Computed values

Within HSE06, an O vacancy near the interface of amorphous Y2O3 on amorphous SiO2 (4.3 Å into the amorphous Y2O3 from interface 1, at a site bonded to 3 Y) (remark: one site in one model; shallow levels aren't counted; a lower structure may be missing) is found to have a lowest-formation-energy charge state with the Fermi level at the valence band edge of amorphous Y2O3 of 2 e and an equilibrium defect charge in the n-type limit, EF = EC of amorphous Y2O3 of 0.00 e.